First-principles data

Ag2In2GeSe6 (space group Cc) by r2SCAN+rVV10 -> electron effective mass along a direction 6° from [10−1] 0.17 m0, electron effective mass along a direction 7° from [101] 0.20 m0, me* along b 0.21 m0